{"compound": "Pt2Sn3", "space_group": "R-3c", "system": "(11-20) surface, 10.2 Å film", "method": "LDA", "density of states N(E) averaged over approximately E_F ± 0.2 eV [states/eV per atom]": 0.494}
{"compound": "SiGe", "space_group": "P-6m2, No. 187", "system": "substitutional arsenic on the germanium site (As_Ge) (site 1 of 3), on 1 of 24 sublattice sites", "method": "LDA", "remark": "doubtful: it includes the strain energy of another functional's geometry", "substitutional energy [eV]": 0.35}
{"compound": "Ge2SSe", "space_group": "P3m1, No. 156", "system": "neutral selenium monovacancy (V_Se) (site 3 of 3), 48-atom supercell, elemental reference states", "method": "LDA", "remark": "doubtful: it includes the strain energy of another functional's geometry", "formation energy E_f [eV]": 2.53}
{"compound": "L12 PtCu3", "system": "substitutional cadmium on the copper site (Cd_Cu), on 1 of 24 sublattice sites", "method": "LDA", "remark": "doubtful: it includes the strain energy of another functional's geometry", "substitutional energy [eV]": 0.01}
{"compound": "Li2MgZrSe2S2", "space_group": "P2/m, No. 10", "method": "LDA", "average electron effective mass [m_e]": 0.30}
{"compound": "TaWMo2C4", "space_group": "P3m1, No. 156", "system": "neutral tantalum monovacancy (V_Ta), calculated in a cell of 32 atoms", "method": "PBEsol", "density of states N(E) averaged over approximately E_F ± 0.4 eV [states/eV per atom]": 0.240}
{"compound": "TiPd4Al3", "space_group": "R-3m, No. 166", "method": "r2SCAN+SOC", "calculated VBM–CBM gap [eV]": 0.00}
{"compound": "Y2AuSi2 (100)", "space_group": "P4/mbm, No. 127", "system": "13.6 Å thin film", "method": "sX-LDA", "density of states N(E) averaged over approximately E_F ± 0.2 eV [states/eV per atom]": 0.455}
{"compound": "TaNb2Rh3", "space_group": "P4/mmm, No. 123", "system": "neutral oxygen in an interstitial position (O_i), 24-atom supercell, elemental reference states", "method": "HSE06", "remark": "doubtful: it includes the strain energy of another functional's geometry", "formation energy E_f [eV]": -2.61}
{"compound": "CsScGeBr6 (11-20)", "space_group": "P312, No. 149", "system": "3.5 Å thin film", "method": "PET-OMat-S (machine-learned potential)", "surface energy σ [J m⁻²]": 0.10}
{"compound": "MgY3Ir2RhZn2 (010)", "space_group": "Amm2, No. 38", "system": "6.2 Å thin film", "method": "r2SCAN", "density of states N(E) averaged over approximately E_F ± 0.2 eV [states/eV per atom]": 0.586}
{"compound": "Fe5Si", "space_group": "Cmmm", "system": "(010) surface, 11.8 Å film", "method": "HSE06", "calculated VBM–CBM gap [eV]": 0.00}